When the (11-20) surface of rhombohedral Zn2PI (R3m) (t_film = 4.0 Å) is calculated with PBEsol, the surface energy is 0.28 J/m².